Calculated properties

1. Sc<sub>2</sub>GaBi<sub>3</sub> (space group P-6m2, #187), under biaxial strain of -2.25% in the (11-20) plane: PBE average volume per atom 29 Å³/atom
2. Ga<sub>3</sub>AlN<sub>2</sub>P<sub>2</sub> (space group P3m1, #156): MACE-MPA-0 (machine-learned potential) average volume per atom 16 Å³/atom